Pd2SeS (P-4) by r²SCAN+rVV10 -> density 7.29 g/cm³, cohesive energy 4.08 eV/atom, states at Fermi level 0.026 per eV per atom
Y2MnFeO6 (P2_1/c) by Boltzmann equation in r²SCAN (remark: without scattering by electrons or spins) -> ratio of the best direction's lattice thermal conductivity to the worst's at 300 K by the Boltzmann equation in r2SCAN 1.30, lattice thermal conductivity in its worst direction at 300 K by the Boltzmann equation in r2SCAN 3.62 W/(m K), mean lattice thermal conductivity in r2SCAN at 300 K 4.08 W/(m K)
Sc3GaO6 (R-3) by HSE06, on the structure from r²SCANh, of the electrons alone, at long wavelengths -> refractive index in HSE06 1.970, birefringence in HSE06 0.017
ZnBeSi2N4 (Pc), temperature: 300, grain: 50, mass of: Zn, mass: 28.0 by Boltzmann equation in r²SCAN, with Zn's mass set to 28 -> mean lattice thermal conductivity in grains of 50 nm at 300 K by the Boltzmann equation in r2SCAN, with one element's mass changed 14.55 W/(m K)